Simulation summary

Within rev-vdW-DF2, the band of the O-H stretch of hydrogen-bonded OH bonded to Si (the lower in wavenumber of 2 such; one mode per cell) at the reacting site before the step Ta-O-H* + HfCl4 → Ta-O-HfCl3* + HCl (earlier: TaCl5 binds at O-H and loses Cl as HCl, then H2O replaces the grafted group's Cl with OH, releasing HCl (four times)) on Q³ α-cristobalite SiO2(101) surface (4.9 SiOH nm⁻²) (1.6 nm² surface cell) is found to have a mean length of the stretching bonds of 1.010 Å.